Computed values

When Al2GaScN4 (Cm) is calculated with PBE, the volume per atom is 12 Å³ per atom. We ran r2SCAN on SnSi6C7 (R3m) ((0001) biaxial strain, ε = +3%) and found that its volume per atom is 12 Å³ per atom. When BiRuO3 (R3c) (-3% uniaxial strain along [0001]) is calculated with MACE-MPA-0 (machine-learned potential), the volume per atom is 13 Å³ per atom. When MoHfO5 (I4mm) is calculated with PBEsol, the volume per atom is 19 Å³ per atom. We ran SevenNet-0 (machine-learned potential) on BiInCo4 (P-6m2) and found that its lowest ω_opt(Γ) (< 0 if imaginary) is -48.95 1/cm. When ordered WSe1.5Te0.5 (P3m1) ([11-20] axis strained uniaxially by -2%) is calculated with HSE06@PBE, the theoretical smallest direct gap is 1.864 eV. When Zn3S2Te (P3m1) is calculated with LDA (remark: doubtful: the gap is so narrow that the bands may be inverted), the effective mass of electrons is 0.11 m_0. We ran PBE on β-Y2Si2O7 ([010] axis strained uniaxially by +0.5%) (remark: without LO-TO splitting) and found that its highest phonon wavenumber at q = 0 (without LO–TO splitting) is 1042 1/cm. We ran r2SCAN on B2 AlRh (remark: without LO-TO splitting) and found that its highest phonon wavenumber at q = 0 (without LO–TO splitting) is 291 1/cm. We ran r2SCAN+rVV10 on a 2D form of ordered GeSe0.5Te0.5 (uniaxially strained in-plane by +2%, normal to a shortest lattice vector) and found that its cell parameter a is 4.002 Å, its unit-cell edge length b is 4.438 Å, its ⟨d_NN⟩ is 2.612 Å, its thickness between the outermost atoms is 8.756 Å, its distance from tellurium to the closest atom in its first coordination shell is 2.763 Å and its d_max from Te to its first coordination shell is 3.504 Å. We ran LDA on moschelite (HgI) (I4/mmm) and found that its effective mass of electrons is 0.15 m_0. When Sb2AlAs3 (P3m1) is calculated with PBE+D3(BJ) (remark: doubtful: it relaxed to a cell whose proportions differ from the given one's by over 8%), the lowest ω_opt(Γ) (< 0 if imaginary) is -26.37 1/cm. We ran PBEsol on TaSbO5 (P2/m) (remark: without LO-TO splitting) and found that its highest phonon wavenumber at q = 0 (without LO–TO splitting) is 980 1/cm. We ran PW91 on SrAl2B2Se7 (R32) and found that its volume per atom is 32 Å³ per atom. We ran r2SCAN on Co2TcO4 (Imma) and found that its magnetization M is 0.4 μB/atom. When Li2Ag3 (I4/mmm) is calculated with PBEsol, the volume per atom is 15 Å³ per atom.